{"formula": "amorphous In-Ga-Zn-O (In:Ga:Zn = 3:2:1)", "case": "O atom (bonded to 2 In, 1 Ga and 1 Zn; 2.70 Å from the defect) at an O vacancy holding two H (charge +2; as one H on metal and a hydroxyl; the missing O was bonded to 2 In and 1 Zn; nearest metals In at 1.9 Å, Zn at 2.3 Å, In at 2.6 Å, Ga at 2.9 Å and Ga at 3.3 Å)", "xc": "LAK on r²SCAN geometries", "remark": "such values missed their lab check; a learned potential made the glass", "electric quadrupole coupling constant C_Q of the O-17 nucleus [MHz]": -3.51}
{"formula": "amorphous In-Ga-Zn oxide (In:Ga:Zn = 1:4:1)", "case": "O atom (bonded to 1 In and 2 Ga; 3.18 Å from the defect) at an O vacancy (charge 0; the missing O was bonded to 3 Ga; nearest metals Ga at 1.6 Å, Ga at 1.7 Å, Ga at 2.4 Å, Ga at 2.8 Å and Ga at 3.2 Å)", "xc": "DFT (r2SCAN)", "remark": "such values missed their lab check; a learned potential made the glass", "electric quadrupole coupling constant C_Q of the O-17 nucleus [MHz]": 5.48, "asymmetry parameter of the nuclear quadrupole interaction": 0.46}
{"formula": "amorphous In-Ga-Zn-O (In:Ga:Zn = 2:1:2)", "case": "O atom (bonded to 1 In, 1 Ga and 2 Zn at 1.95 to 2.16 Å), defect-free, quenched sample 4", "xc": "r²SCAN with semicore states", "remark": "such values missed their lab check; a learned potential made the glass; the sign means little, as η is near 1", "electric quadrupole coupling constant C_Q of the O-17 nucleus [MHz]": 1.66}
{"formula": "amorphous In-Zn oxide (In:Zn = 1:1)", "case": "O atom (bonded to 3 In and 1 Zn; 3.08 Å from the defect) at interstitial H (charge +1; as a hydroxyl; nearest metals In at 2.6 Å, Zn at 2.6 Å, In at 2.7 Å, In at 2.9 Å and In at 3.0 Å)", "xc": "HSE06 on r²SCAN geometries", "remark": "such values missed their lab check; a learned potential made the glass; includes a lasting rearrangement of the glass", "electric quadrupole coupling constant C_Q of the O-17 nucleus [MHz]": 3.05}
{"formula": "amorphous In2O3 (a-In2O3)", "case": "O atom (bonded to 3 In; 3.21 Å from the defect) at interstitial H (charge -1; as a hydroxyl; nearest metals In at 2.6 Å, In at 2.7 Å, In at 3.0 Å, In at 3.2 Å and In at 3.2 Å)", "xc": "DFT (r2SCAN)", "remark": "such values missed their lab check; a learned potential made the glass; it may ionize in a larger cell; metals trap two of the electrons, and in HSE06 such forms are almost never as stable as charge +1; includes a lasting rearrangement of the glass", "electric quadrupole coupling constant C_Q of the O-17 nucleus [MHz]": -2.50, "asymmetry parameter of the nuclear quadrupole interaction": 0.62}
{"formula": "amorphous InGaZnO4 (a-InGaZnO4)", "case": "O atom (bonded to 1 In, 2 Ga and 1 Zn; 3.48 Å from the defect) at interstitial H (charge +1; as a hydroxyl; nearest metals Zn at 2.5 Å, In at 2.6 Å, Ga at 3.0 Å, In at 3.0 Å and In at 3.2 Å)", "xc": "LAK on r²SCAN geometries", "remark": "such values missed their lab check; a learned potential made the glass; includes a lasting rearrangement of the glass", "electric quadrupole coupling constant C_Q of the O-17 nucleus [MHz]": 2.75}
{"formula": "amorphous In-Ga-Zn oxide (In:Ga:Zn = 4:2:3)", "case": "O atom (bonded to 1 In and 2 Ga at 1.91 to 2.14 Å), defect-free, quenched sample 5", "xc": "LAK on r²SCAN geometries", "remark": "such values missed their lab check; a learned potential made the glass", "electric quadrupole coupling constant C_Q of the O-17 nucleus [MHz]": 3.59}
{"formula": "amorphous In-Ga-Zn-O (In:Ga:Zn = 2:2:1)", "case": "O atom (bonded to 1 In, 2 Ga and 1 Zn; to 1 In and 2 Ga without the defect; 3.22 Å from the defect) at interstitial H (charge +1; as a hydroxyl; nearest metals Ga at 2.2 Å, Ga at 2.5 Å, Ga at 2.7 Å, In at 2.8 Å and Ga at 3.3 Å)", "xc": "LAK on r²SCAN geometries", "remark": "such values missed their lab check; a learned potential made the glass", "electric quadrupole coupling constant C_Q of the O-17 nucleus [MHz]": 3.22}
{"formula": "amorphous In-Ga-Zn oxide (In:Ga:Zn = 1:3:6)", "case": "O atom (bonded to 1 In and 3 Zn; 3.21 Å from the defect) at an O vacancy (charge 0; the missing O was bonded to 4 Zn; nearest metals Zn at 1.6 Å, Zn at 1.7 Å, Zn at 1.8 Å, Zn at 1.9 Å and Zn at 2.7 Å)", "xc": "LAK on r²SCAN geometries", "remark": "such values missed their lab check; a learned potential made the glass", "electric quadrupole coupling constant C_Q of the O-17 nucleus [MHz]": 2.47}
{"formula": "amorphous In-Ga-Zn-O (In:Ga:Zn = 1:3:2)", "case": "O atom (bonded to 2 Ga and 1 Zn; 3.16 Å from the defect) at interstitial H (charge +1; as a hydroxyl; nearest metals Zn at 2.4 Å, In at 2.5 Å, In at 2.8 Å, Ga at 2.9 Å and Zn at 2.9 Å)", "xc": "DFT (r2SCAN)", "remark": "such values missed their lab check; a learned potential made the glass", "electric quadrupole coupling constant C_Q of the O-17 nucleus [MHz]": 4.48, "asymmetry parameter of the nuclear quadrupole interaction": 0.80}
{"formula": "a-InZnO (In:Zn = 5:1)", "case": "O atom (bonded to 2 In and 1 Zn; to 3 In and 1 Zn without the defect; 3.63 Å from the defect) at an O vacancy (charge +2; the missing O was bonded to 1 In and 2 Zn; nearest metals In at 2.4 Å, Zn at 2.4 Å, Zn at 2.7 Å, In at 3.6 Å and In at 3.7 Å)", "xc": "HSE06 on r²SCAN geometries", "remark": "such values missed their lab check; a learned potential made the glass", "electric quadrupole coupling constant C_Q of the O-17 nucleus [MHz]": 5.02}
{"formula": "a-InZnO (In:Zn = 1:3)", "case": "O atom (bonded to 1 In and 4 Zn at 2.00 to 2.47 Å), defect-free, quenched sample 3", "xc": "r²SCAN with semicore states", "remark": "such values missed their lab check; a learned potential made the glass", "electric quadrupole coupling constant C_Q of the O-17 nucleus [MHz]": 1.82}